Calculated properties

Formula	System	Theory	Remark	70 eV total electron ionisation (EI) cross-section [Å²]	100 eV total electron ionisation (EI) cross-section [Å²]	200 eV total electron ionisation (EI) cross-section [Å²]	500 eV total electron ionisation (EI) cross-section [Å²]	1000 eV total electron ionisation (EI) cross-section [Å²]
gaseous InH2(OiPr)	name: dihydrido(isopropoxo)indium	binary-encounter-Bethe (BEB) theory on G0W0 levels//ωB97X-D3(BJ)	not checked against measurements	15.9	15.6	12.7	7.67	4.71
gaseous SH(OMe)	name: hydrido(methoxo)sulfur	binary-encounter-Bethe (BEB) theory on G0W0 levels//ωB97X-D3(BJ)	not checked against measurements	8.73	8.52	6.79	3.99	2.42
gaseous [CuCl]2	name: copper monochloride dimer	binary-encounter-Bethe (BEB) theory on G0W0 levels//ωB97X-D3(BJ)	not checked against measurements	13.0	13.5	12.4	8.60	5.64
gaseous Ni(EtCp)(OH)	name: (ethylcyclopentadienyl)(hydroxo)nickel	binary-encounter-Bethe (BEB) theory on G0W0 levels//ωB97X-D3(BJ)	not checked against measurements	22.1	22.2	18.7	11.6	7.25
gaseous PbI4	name: lead tetraiodide	binary-encounter-Bethe (BEB) theory on G0W0 levels//ωB97X-D3(BJ)	not checked against measurements; too low, as an outer core shell is left out	25.4	22.9	16.3	8.81	5.16
gaseous MoSF3	name: trifluorosulfidomolybdenum	binary-encounter-Bethe (BEB) theory on G0W0 levels//ωB97X-D3(BJ)	not checked against measurements	11.0	11.3	9.66	6.08	3.79
gaseous InCl2(SMe)	name: dichloro(methanethiolato)indium	binary-encounter-Bethe (BEB) theory on G0W0 levels//ωB97X-D3(BJ)	not checked against measurements	17.6	16.9	13.3	7.79	4.74
gaseous AsH2Br	name: bromoarsine	binary-encounter-Bethe (BEB) theory on G0W0 levels//ωB97X-D3(BJ)	not checked against measurements	9.29	8.56	6.27	3.45	2.03
gaseous AlBr3(NCMe)	name: (acetonitrile)tribromoaluminium	binary-encounter-Bethe (BEB) theory on G0W0 levels//ωB97X-D3(BJ)	not checked against measurements	22.4	21.0	15.8	8.90	5.31
gaseous Zr(OiPr)4	name: tetraisopropoxozirconium	binary-encounter-Bethe (BEB) theory on G0W0 levels//ωB97X-D3(BJ)	not checked against measurements	47.4	46.6	37.4	22.2	13.5
gaseous SnH2I	name: dihydridoiodotin	binary-encounter-Bethe (BEB) theory on G0W0 levels//ωB97X-D3(BJ)	not checked against measurements	10.8	9.69	6.87	3.69	2.16
gaseous SbI3	name: antimony triiodide	binary-encounter-Bethe (BEB) theory on G0W0 levels//ωB97X-D3(BJ)	not checked against measurements	21.1	19.0	13.5	7.28	4.26
gaseous BHEt	name: ethylhydridoboron	binary-encounter-Bethe (BEB) theory on G0W0 levels//ωB97X-D3(BJ)	not checked against measurements	8.68	8.31	6.42	3.69	2.22
gaseous YH(NHMe)2	name: hydridobis(methylamido)yttrium	binary-encounter-Bethe (BEB) theory on G0W0 levels//ωB97X-D3(BJ)	not checked against measurements	17.7	17.0	13.3	7.70	4.65